Calculated properties

[GGA-PBE] HgZn7SeS7 (Pm): mean interatomic distance between sulfur and its 4 nearest neighbouring atoms = 2.398 angstrom, mean interatomic distance between selenium and its 4 nearest neighbouring atoms = 2.463 angstrom
[GGA-PBEsol] La4SO3Te2 (C222): mean interatomic distance between sulfur and its 4 nearest neighbouring atoms = 2.610 angstrom
[r²SCAN] monoclinic Cd3S2Se (Cm, No. 8): mean interatomic distance between sulfur and its 4 nearest neighbouring atoms = 2.557 angstrom
[GGA-PBEsol] CdHgZn2SeS3 (Pm): mean interatomic distance between sulfur and its 4 nearest neighbouring atoms = 2.437 angstrom, mean interatomic distance between selenium and its 4 nearest neighbouring atoms = 2.535 angstrom
[GGA-PBE] monoclinic Cd2HgZn2Se4S (Cm, No. 8): mean interatomic distance between sulfur and its 4 nearest neighbouring atoms = 2.462 angstrom, mean interatomic distance between selenium and its 4 nearest neighbouring atoms = 2.621 angstrom
[DFT-LDA] monoclinic Cd2Zn8Te3S3Se4 (Pm, No. 6): mean interatomic distance between sulfur and its 4 nearest neighbouring atoms = 2.386 angstrom, mean interatomic distance between tellurium and its 4 nearest neighbouring atoms = 2.626 angstrom
[GGA-PBEsol] monoclinic MgCd3Se2TeS (Pm, No. 6): mean interatomic distance between sulfur and its 4 nearest neighbouring atoms = 2.522 angstrom
[r²SCAN] monoclinic Cd4TeSSe2 (Cm, No. 8): mean interatomic distance between sulfur and its 4 nearest neighbouring atoms = 2.591 angstrom, mean interatomic distance between tellurium and its 4 nearest neighbouring atoms = 2.788 angstrom
[GGA-PBE] CdHg5Se5S (Pm): mean interatomic distance between sulfur and its 4 nearest neighbouring atoms = 2.615 angstrom, mean interatomic distance between selenium and its 4 nearest neighbouring atoms = 2.702 angstrom
[GGA-PBEsol] Hg3Mg3Se4S2 (Cm): mean interatomic distance between sulfur and its 4 nearest neighbouring atoms = 2.503 angstrom, mean interatomic distance between selenium and its 4 nearest neighbouring atoms = 2.617 angstrom